Calculated properties

(110) Mg<sub>4</sub>ZrAg<sub>5</sub> surface in P4/mmm, tetragonal, t<sub>film</sub> = 4.5 Å by HSE06 => computed energy gap 0.00 eV